Calculated properties

Compound, Symmetry, Theory, Largest local moment [μ_B], Spontaneous magnetization [T], Ferromagnetic stabilization energy relative to the lowest competing magnetic order [meV per magnetic atom]
BaMn2O4, Pbcm, r2SCAN+U, 3.24, 0.00, -56